Computed values

MgLaNO (Pmc2_1, #26) was studied in SCAN, where its computed Eg^dir equals 1.509 eV.
KMg4As3 (P4/mmm, #123) was studied in LDA, where its formation energy equals -0.64 eV atom⁻¹.
Within LDA, InAlAsSb (P222_1, #17) (remark: without LO-TO splitting) is found to have a highest-frequency Γ mode without LO–TO splitting of 330 cm^-1.
Within r2SCAN+SOC, Ag2HgSiSe3Te (Cm) (+1.5% biaxial strain in the (001) plane) is found to have a computed Eg^dir of 0.205 eV.
Within HSE06, Ru2CuAl3 (Cmmm) (at 2.5 GPa) is found to have a min. optical phonon freq. at Γ (imag. as negative) of 151.8 cm^-1.
Within HSE06, ZnSiPSb (Cc, #9) (ε_biax = +1.5% in the (001) plane) is found to have a computed energy band gap of 1.31 eV.
Ag3In2GaO6 (C2/m, #12) was studied in HSE06, where its computed Eg^dir equals 1.797 eV.
Within PET-OMat-S (machine-learned potential), TiCoMo (Imma, #74) (remark: without LO-TO splitting) is found to have a highest-frequency Γ mode without LO–TO splitting of 335 cm^-1.